First-principles data

InGa2SbAs2 (Imm2, No. 44) was studied in PET-OMAD-S (machine-learned potential), where its Debye temperature from elastic wave velocities equals 242.7 K. Within r²SCAN+D3(BJ), YCuSTe (R-3m, No. 166) is found to have a theoretical VBM–CBM gap of 1.39 eV.